DFT results

* Heusler Co2MnGa (space group Fm-3m), (110) surface, 6.0 Å film: r2SCAN (remark: doubtful: it includes the strain energy of another functional's geometry) surface energy 2.21 J/m²
* TiVSn(001) (space group I4/mmm), film thickness 14.3 Å: HSE12s (remark: doubtful: it includes the strain energy of another functional's geometry) surface energy 0.98 J/m²
* Ni2AuSn4(11-20) (space group R-3m), film thickness 10.5 Å: WC (remark: doubtful: it includes the strain energy of another functional's geometry) surface energy 0.95 J/m²
* BaBi5(100) (space group Immm), film thickness 5.1 Å: PBEsol surface energy 0.27 J/m²
* ZrSnO4(010) (space group C2/c), film thickness 10.6 Å: r2SCAN surface energy 0.91 J/m²
* Ge3Se4(110) (space group C2/m), film thickness 3.6 Å: PET-OMAD-S (machine-learned potential) surface energy 0.31 J/m²
* Cd4HgS4Se(010) (space group Imm2), film thickness 8.3 Å: optB88-vdW (remark: doubtful: it includes the strain energy of another functional's geometry) surface energy 0.47 J/m²
* Rh3Al(100) (space group I4/mmm), film thickness 3.8 Å: PBEsol surface energy 2.58 J/m²
* Ta8Ni(110) (space group I4/mmm), film thickness 13.5 Å: EAM (force field) surface energy 2.03 J/m²
* Cd3SnSe4(100) (space group I-42m), film thickness 12.5 Å: HISS (remark: doubtful: it includes the strain energy of another functional's geometry) surface energy 0.52 J/m²
* MgRhZn(001) (space group I4/mmm), film thickness 13.6 Å: PET-OMat-S (machine-learned potential) surface energy 0.70 J/m²
* SrYSb(100) (space group I4/mmm), film thickness 9.5 Å: optPBE-vdW (remark: doubtful: it includes the strain energy of another functional's geometry) surface energy 0.79 J/m²
* ScNi2B2C(100) (space group I4/mmm), film thickness 5.0 Å: vdW-DF3-opt2 (remark: doubtful: it includes the strain energy of another functional's geometry) surface energy 2.64 J/m²
* TaSn2(0001) (space group P6222), film thickness 4.9 Å: r²SCAN+SOC (remark: doubtful: it includes the strain energy of another functional's geometry) surface energy 1.15 J/m²
* YbAu2(110) (space group I4/mmm), film thickness 12.9 Å: r2SCAN surface energy 0.81 J/m²
* Pt2GeBi (space group Pbcm), (010) surface, 7.3 Å film: PBEsol surface energy 0.85 J/m²